PBEsol ΔSCF on r2SCAN+rVV10 geometries gives a C atom (in C4H13N2Si; bonded to 3 H and N; one of 4 alike) of the adsorbed product of the step O-H* + SiH(NMe2)3 → O-SiH(NMe2)2* + HNMe2 on amorphous SiO2 with 4.1 OH groups/nm² (θ = 0.69 nm⁻²) (remark: not checked against measurements; one small patch, and a learned potential made the glass; the surface is metastable, as it has a lower form; the product may have lower forms) a chemical shift ΔEb of the C 1s core level relative to C with 3 H and one N as bonded neighbours in an isolated HSi(NMe2)3 molecule of 0.14 eV.